* monoclinic Ba<sub>2</sub>AuIn (#11): r2SCAN DOS at the Fermi level (SOC included) 0.33 per eV per atom
* FrAm2F8 (C2/m): r2SCAN DOS at the Fermi level (SOC included) 0.93 per eV per atom
* monoclinic Ni<sub>3</sub>CoTe<sub>8</sub> (#12): r2SCAN+rVV10 DOS at the Fermi level (SOC included) 0.43 per eV per atom
* CaIrP (Pmc21): r2SCAN DOS at the Fermi level (SOC included) 0.52 per eV per atom, binding energy per atom relative to free atoms (SOC included) 5.01 eV per atom
* triclinic VSiTe<sub>3</sub> (#2): r2SCAN+rVV10 DOS at the Fermi level (SOC included) 0.37 per eV per atom
* tetragonal Ca<sub>2</sub>LaSnN (#123): r2SCAN DOS at the Fermi level (SOC included) 0.02 per eV per atom
* tetragonal Ti<sub>4</sub>Fe<sub>3</sub>Ir (#123): r2SCAN DOS at the Fermi level (SOC included) 0.46 per eV per atom, binding energy per atom relative to free atoms (SOC included) 5.28 eV per atom
* orthorhombic Y<sub>2</sub>Ru<sub>3</sub>Sn<sub>5</sub> (#72): r2SCAN DOS at the Fermi level (SOC included) 0.22 per eV per atom
* MnCoRuSn (F-43m): r2SCAN DOS at the Fermi level (SOC included) 0.31 per eV per atom
* tetragonal Ca<sub>2</sub>RhAu<sub>3</sub>Ge<sub>4</sub> (#115): r2SCAN DOS at the Fermi level (SOC included) 0.51 per eV per atom
* orthorhombic Sc<sub>3</sub>Te<sub>4</sub> (#65): r2SCAN+rVV10 DOS at the Fermi level (SOC included) 0.34 per eV per atom
* tetragonal Ba<sub>5</sub>Pd<sub>2</sub>Bi (#140): r2SCAN DOS at the Fermi level (SOC included) 0.84 per eV per atom